Calculated properties

HSE06 on r2SCAN geometries gives a Zn atom (neighbours O at 1.96, 1.98, 1.98 and 2.04 Å; H at 1.71 Å; nearest metal Zn at 2.71 Å; 1.71 Å from the defect) at interstitial H (charge 0; as H on metal; nearest metals Zn at 1.7 Å, In at 2.1 Å, Zn at 2.4 Å, Zn at 2.9 Å and In at 3.0 Å) in amorphous indium zinc oxide with an atomic In:Zn ratio of 1:1 (remark: a learned potential made the glass; the structure isn't a minimum in HSE06; the isotropic part lacks core polarization; this form is never the stable one in HSE06) an isotropic HFCC of ⁶⁷Zn of -58.4 MHz, a principal ⁶⁷Zn HFCC (smallest in magnitude) of -40.9 MHz, a ⁶⁷Zn hyperfine tensor eigenvalue of second-largest magnitude of -59.8 MHz and a ⁶⁷Zn hyperfine principal value (largest in magnitude) of -74.4 MHz.

HSE06 on r2SCAN geometries predicts that a Zn atom (neighbours O at 1.92, 1.98 and 1.99 Å; nearest metal Zn at 2.70 Å; 1.83 Å from the defect) at an O vacancy (charge +1; the missing O was bonded to 1 Ga and 2 Zn; nearest metals Ga at 1.8 Å, Zn at 1.8 Å, Zn at 1.8 Å, Zn at 3.1 Å and Zn at 3.4 Å) in amorphous gallium zinc oxide with an atomic Ga:Zn ratio of 1:5 (remark: not checked against measurements; a learned potential made the glass; the isotropic part lacks core polarization; this form is never the stable one in HSE06) has an isotropic HFCC of ⁶⁷Zn of 50.8 MHz, a principal ⁶⁷Zn HFCC (smallest in magnitude) of 45.4 MHz, a ⁶⁷Zn hyperfine tensor eigenvalue of second-largest magnitude of 51.0 MHz and a ⁶⁷Zn hyperfine principal value (largest in magnitude) of 55.9 MHz.

LAK on r2SCAN geometries gives a Zn atom (neighbours O at 1.94, 1.95, 2.02 and 2.05 Å; H at 1.85 Å; nearest metal Zn at 2.75 Å; 1.85 Å from the defect) at interstitial H (charge 0; as H on metal; nearest metals Zn at 1.8 Å, Zn at 1.9 Å, Zn at 2.4 Å, In at 2.6 Å and In at 2.9 Å) in amorphous indium zinc oxide with an atomic In:Zn ratio of 2:1 (remark: a learned potential made the glass; the structure isn't a minimum in HSE06; the isotropic part lacks core polarization; this form is never the stable one in HSE06) an isotropic HFCC of ⁶⁷Zn of -49.7 MHz, a principal ⁶⁷Zn HFCC (smallest in magnitude) of -40.6 MHz, a ⁶⁷Zn hyperfine tensor eigenvalue of second-largest magnitude of -46.1 MHz and a ⁶⁷Zn hyperfine principal value (largest in magnitude) of -62.5 MHz.

DFT-r2SCAN predicts that a Zn atom (neighbours O at 1.93, 1.98 and 2.03 Å; H at 1.73 Å; nearest metal Zn at 3.04 Å; 1.73 Å from the defect) at an O vacancy holding one H (charge 0; as H on metal; the missing O was bonded to 1 Ga and 3 Zn; nearest metals Ga at 1.8 Å, Zn at 1.9 Å, Zn at 2.4 Å, Zn at 2.7 Å and Ga at 2.9 Å) in amorphous oxide with a metal composition of In:Ga:Zn = 1:3:6 (remark: not checked against measurements; a learned potential made the glass; it may ionize in a larger cell; the isotropic part lacks core polarization; this form is never the stable one in HSE06) has an isotropic HFCC of ⁶⁷Zn of 86.7 MHz, a principal ⁶⁷Zn HFCC (smallest in magnitude) of 82.3 MHz, a ⁶⁷Zn hyperfine tensor eigenvalue of second-largest magnitude of 83.7 MHz and a ⁶⁷Zn hyperfine principal value (largest in magnitude) of 94.1 MHz.

LAK on r2SCAN geometries predicts that a Zn atom (neighbours O at 1.92, 1.98 and 1.99 Å; nearest metal Ga at 2.73 Å; 1.93 Å from the defect) at an O vacancy (charge +1; the missing O was bonded to 1 Ga and 3 Zn; nearest metals Zn at 1.9 Å, Zn at 1.9 Å, Ga at 2.0 Å, Zn at 2.1 Å and Zn at 3.7 Å) in amorphous gallium zinc oxide with an atomic Ga:Zn ratio of 1:1 (remark: not checked against measurements; a learned potential made the glass; the isotropic part lacks core polarization; this form is never the stable one in HSE06) has an isotropic HFCC of ⁶⁷Zn of 126 MHz, a principal ⁶⁷Zn HFCC (smallest in magnitude) of 118 MHz, a ⁶⁷Zn hyperfine tensor eigenvalue of second-largest magnitude of 121 MHz and a ⁶⁷Zn hyperfine principal value (largest in magnitude) of 139 MHz.

LAK on r2SCAN geometries predicts that a Zn atom (neighbours O at 1.96, 1.99, 2.08 and 2.17 Å; H at 1.68 Å; nearest metal In at 2.96 Å; 1.68 Å from the defect) at interstitial H (charge 0; as H on metal; nearest metals Zn at 1.7 Å, Zn at 2.0 Å, Zn at 2.5 Å, In at 2.6 Å and Zn at 3.0 Å) in amorphous In-Ga-Zn oxide (In:Ga:Zn = 5:1:6) (remark: a learned potential made the glass; the structure isn't a minimum in HSE06; the isotropic part lacks core polarization; this form is never the stable one in HSE06) has an isotropic HFCC of ⁶⁷Zn of -38.5 MHz, a principal ⁶⁷Zn HFCC (smallest in magnitude) of -18.8 MHz, a ⁶⁷Zn hyperfine tensor eigenvalue of second-largest magnitude of -44.3 MHz and a ⁶⁷Zn hyperfine principal value (largest in magnitude) of -52.3 MHz.

LAK on r2SCAN geometries gives a Zn atom (neighbours O at 1.88, 2.02, 2.09 and 2.09 Å; H at 1.77 Å; nearest metal Ga at 2.88 Å; 1.77 Å from the defect) at interstitial H (charge 0; as H on metal; nearest metals Zn at 1.8 Å, Ga at 2.4 Å, Ga at 2.6 Å, Ga at 3.1 Å and Ga at 3.3 Å) in amorphous oxide with a metal composition of In:Ga:Zn = 1:3:2 (remark: a learned potential made the glass; the isotropic part lacks core polarization; this form is never the stable one in HSE06) an isotropic HFCC of ⁶⁷Zn of -58.2 MHz, a principal ⁶⁷Zn HFCC (smallest in magnitude) of -36.3 MHz, a ⁶⁷Zn hyperfine tensor eigenvalue of second-largest magnitude of -63.0 MHz and a ⁶⁷Zn hyperfine principal value (largest in magnitude) of -75.3 MHz.

DFT-r2SCAN gives a Zn atom (neighbours O at 1.87, 1.96 and 1.98 Å; nearest metal Ga at 2.78 Å; 1.92 Å from the defect) at an O vacancy (charge +1; the missing O was bonded to 2 In and 1 Zn; nearest metals Zn at 1.9 Å, In at 2.0 Å, In at 2.0 Å, Ga at 3.3 Å and Zn at 3.6 Å) in amorphous InGaZnO4 cooled from the melt at 3 K/ps (remark: not checked against measurements; a learned potential made the glass; the isotropic part lacks core polarization; this form is never the stable one in HSE06) an isotropic HFCC of ⁶⁷Zn of 71.4 MHz, a principal ⁶⁷Zn HFCC (smallest in magnitude) of 64.9 MHz, a ⁶⁷Zn hyperfine tensor eigenvalue of second-largest magnitude of 68.8 MHz and a ⁶⁷Zn hyperfine principal value (largest in magnitude) of 80.5 MHz.

DFT-r2SCAN gives a Zn atom (neighbours O at 2.00, 2.01, 2.01 and 2.02 Å; nearest metal Zn at 3.09 Å; 4.97 Å from the defect) at an O vacancy (charge +1; the missing O was bonded to 1 Ga and 3 Zn; nearest metals Ga at 1.7 Å, Zn at 1.8 Å, Zn at 2.6 Å, Zn at 2.6 Å and Zn at 3.5 Å) in amorphous gallium zinc oxide with an atomic Ga:Zn ratio of 1:2 (remark: not checked against measurements; a learned potential made the glass; the isotropic part lacks core polarization; this form is never the stable one in HSE06) an isotropic HFCC of ⁶⁷Zn of 12.5 MHz, a principal ⁶⁷Zn HFCC (smallest in magnitude) of 11.6 MHz, a ⁶⁷Zn hyperfine tensor eigenvalue of second-largest magnitude of 11.9 MHz and a ⁶⁷Zn hyperfine principal value (largest in magnitude) of 14.0 MHz.

LAK on r2SCAN geometries gives a Zn atom (neighbours O at 1.92, 1.95, 1.96 and 2.03 Å; nearest metal Zn at 2.87 Å; 4.13 Å from the defect) at an O vacancy (charge +1; the missing O was bonded to 1 In and 2 Zn; nearest metals Zn at 1.5 Å, In at 2.0 Å, Zn at 2.6 Å, Zn at 3.3 Å and Zn at 3.4 Å) in amorphous oxide with a metal composition of In:Ga:Zn = 2:1:3 (remark: not checked against measurements; a learned potential made the glass; it may ionize in a larger cell; the isotropic part lacks core polarization; this form is never the stable one in HSE06) an isotropic HFCC of ⁶⁷Zn of 27.0 MHz, a principal ⁶⁷Zn HFCC (smallest in magnitude) of 24.8 MHz, a ⁶⁷Zn hyperfine tensor eigenvalue of second-largest magnitude of 25.8 MHz and a ⁶⁷Zn hyperfine principal value (largest in magnitude) of 30.2 MHz.

LAK on r2SCAN geometries predicts that a Zn atom (neighbours O at 1.92, 1.93, 2.02 and 2.04 Å; nearest metal Ga at 2.88 Å; 2.36 Å from the defect) at interstitial H (charge 0; as H on metal; nearest metals Zn at 1.8 Å, Zn at 2.1 Å, Ga at 2.4 Å, Zn at 2.4 Å and Zn at 2.9 Å) in amorphous In-Ga-Zn oxide (In:Ga:Zn = 1:1:4) (remark: a learned potential made the glass; the isotropic part lacks core polarization; this form is never the stable one in HSE06) has an isotropic HFCC of ⁶⁷Zn of -10.1 MHz, a principal ⁶⁷Zn HFCC (smallest in magnitude) of -9.4 MHz, a ⁶⁷Zn hyperfine tensor eigenvalue of second-largest magnitude of -9.9 MHz and a ⁶⁷Zn hyperfine principal value (largest in magnitude) of -10.8 MHz.

DFT-r2SCAN gives a Zn atom (neighbours O at 1.91, 1.92 and 2.09 Å; nearest metal Zn at 2.92 Å; 1.76 Å from the defect) at an O vacancy (charge +1; the missing O was bonded to 1 Ga and 3 Zn; nearest metals Zn at 1.8 Å, Zn at 1.8 Å, Zn at 2.1 Å, Ga at 2.7 Å and In at 3.5 Å) in amorphous oxide with a metal composition of In:Ga:Zn = 1:2:1 (remark: not checked against measurements; a learned potential made the glass; it may ionize in a larger cell; the isotropic part lacks core polarization; this form is never the stable one in HSE06) an isotropic HFCC of ⁶⁷Zn of 210 MHz, a principal ⁶⁷Zn HFCC (smallest in magnitude) of 202 MHz, a ⁶⁷Zn hyperfine tensor eigenvalue of second-largest magnitude of 204 MHz and a ⁶⁷Zn hyperfine principal value (largest in magnitude) of 226 MHz.

DFT-r2SCAN gives a Zn atom (neighbours O at 1.95, 1.95 and 2.14 Å; nearest metal In at 2.77 Å; 1.69 Å from the defect) with the most spin in its sphere at an O vacancy (charge +1; the missing O was bonded to 1 In, 1 Ga and 1 Zn; nearest metals Zn at 1.7 Å, Ga at 2.0 Å, In at 2.2 Å, Ga at 2.8 Å and Zn at 3.5 Å) in amorphous oxide with a metal composition of In:Ga:Zn = 2:1:1 (remark: not checked against measurements; a learned potential made the glass; it may ionize in a larger cell; the isotropic part lacks core polarization; this form is never the stable one in HSE06) an isotropic HFCC of ⁶⁷Zn of 464 MHz, a principal ⁶⁷Zn HFCC (smallest in magnitude) of 452 MHz, a ⁶⁷Zn hyperfine tensor eigenvalue of second-largest magnitude of 454 MHz and a ⁶⁷Zn hyperfine principal value (largest in magnitude) of 486 MHz.

DFT-r2SCAN predicts that the metal with the most spin at interstitial H (charge 0; with a neutral H atom or a hole on O) in amorphous indium zinc oxide with an atomic In:Zn ratio of 1:5 (remark: a learned potential made the glass; the isotropic part lacks core polarization; such forms are almost never the stable ones; some sites aren't minima in HSE06; some sites ionize in HSE06) has an isotropic ⁶⁷Zn hyperfine coupling (mean over 10 sites where that is Zn) of -32.0 MHz, an isotropic ⁶⁷Zn hyperfine coupling (lowest of 10 sites where that is Zn) of -52.0 MHz, an isotropic ⁶⁷Zn hyperfine coupling (highest of 10 sites where that is Zn) of 2.0 MHz and a scatter (1σ) of the isotropic ⁶⁷Zn hyperfine coupling (over 10 sites where that is Zn) of 17 MHz.

DFT-r2SCAN predicts that a Zn atom (neighbours O at 1.97, 2.01, 2.01 and 2.05 Å; H at 1.76 Å; nearest metal Zn at 2.97 Å; 1.76 Å from the defect) at interstitial H (charge 0; as H on metal; nearest metals Zn at 1.8 Å, Zn at 2.4 Å, Zn at 2.4 Å, Zn at 2.7 Å and Zn at 3.1 Å) in amorphous In-Ga-Zn oxide (In:Ga:Zn = 1:1:2) (remark: a learned potential made the glass; the isotropic part lacks core polarization; this form is never the stable one in HSE06) has an isotropic HFCC of ⁶⁷Zn of -60.6 MHz, a principal ⁶⁷Zn HFCC (smallest in magnitude) of -42.2 MHz, a ⁶⁷Zn hyperfine tensor eigenvalue of second-largest magnitude of -63.8 MHz and a ⁶⁷Zn hyperfine principal value (largest in magnitude) of -75.7 MHz.

LAK on r2SCAN geometries predicts that a Zn atom (neighbours O at 1.95, 1.96, 2.04 and 2.25 Å; nearest metal Zn at 2.64 Å; 1.75 Å from the defect) at an O vacancy (charge +1; the missing O was bonded to 2 In and 1 Zn; nearest metals Zn at 1.8 Å, In at 2.2 Å, In at 2.3 Å, Zn at 3.2 Å and Zn at 3.3 Å) in amorphous indium zinc oxide with an atomic In:Zn ratio of 1:3 (remark: not checked against measurements; a learned potential made the glass; it may ionize in a larger cell; the isotropic part lacks core polarization; this form is never the stable one in HSE06) has an isotropic HFCC of ⁶⁷Zn of 3.7 MHz, a principal ⁶⁷Zn HFCC (smallest in magnitude) of -1.2 MHz, a ⁶⁷Zn hyperfine tensor eigenvalue of second-largest magnitude of 2.5 MHz and a ⁶⁷Zn hyperfine principal value (largest in magnitude) of 9.8 MHz.

HSE06 on r2SCAN geometries gives a Zn atom (neighbours O at 1.90, 1.92, 2.07 and 2.11 Å; nearest metal In at 3.08 Å; 4.74 Å from the defect) at an O vacancy holding two H (charge +1; as two H on metals; the missing O was bonded to 1 In and 3 Zn; nearest metals Zn at 2.0 Å, Zn at 2.1 Å, In at 2.2 Å, Zn at 2.8 Å and Zn at 3.3 Å) in amorphous In-Ga-Zn oxide (In:Ga:Zn = 3:1:1) (remark: a learned potential made the glass; the structure isn't a minimum in HSE06; the isotropic part lacks core polarization; this form is never the stable one in HSE06) an isotropic HFCC of ⁶⁷Zn of -6.3 MHz, a principal ⁶⁷Zn HFCC (smallest in magnitude) of -4.6 MHz, a ⁶⁷Zn hyperfine tensor eigenvalue of second-largest magnitude of -6.6 MHz and a ⁶⁷Zn hyperfine principal value (largest in magnitude) of -7.6 MHz.

DFT-r2SCAN gives a Zn atom (neighbours O at 1.95, 1.96, 1.98 and 2.04 Å; nearest metal Zn at 2.74 Å; 3.92 Å from the defect) at an O vacancy holding one H (charge 0; as H on metal; the missing O was bonded to 4 Zn; nearest metals Zn at 1.7 Å, Zn at 1.8 Å, Zn at 2.3 Å, Zn at 3.2 Å and Zn at 3.4 Å) in amorphous indium zinc oxide with an atomic In:Zn ratio of 1:2 (remark: not checked against measurements; a learned potential made the glass; the isotropic part lacks core polarization; this form is never the stable one in HSE06) an isotropic HFCC of ⁶⁷Zn of -4.4 MHz, a principal ⁶⁷Zn HFCC (smallest in magnitude) of -0.4 MHz, a ⁶⁷Zn hyperfine tensor eigenvalue of second-largest magnitude of -6.2 MHz and a ⁶⁷Zn hyperfine principal value (largest in magnitude) of -6.7 MHz.

LAK on r2SCAN geometries gives a Zn atom (neighbours O at 1.88, 1.98 and 2.04 Å; nearest metal In at 2.95 Å; 2.06 Å from the defect) at an O vacancy (charge +1; the missing O was bonded to 1 In, 1 Ga and 2 Zn; nearest metals Ga at 2.0 Å, Zn at 2.1 Å, Zn at 2.3 Å, In at 2.6 Å and Ga at 3.3 Å) in amorphous oxide with a metal composition of In:Ga:Zn = 3:1:2 (remark: not checked against measurements; a learned potential made the glass; the isotropic part lacks core polarization; this form is never the stable one in HSE06) an isotropic HFCC of ⁶⁷Zn of 169 MHz, a principal ⁶⁷Zn HFCC (smallest in magnitude) of 160 MHz, a ⁶⁷Zn hyperfine tensor eigenvalue of second-largest magnitude of 163 MHz and a ⁶⁷Zn hyperfine principal value (largest in magnitude) of 184 MHz.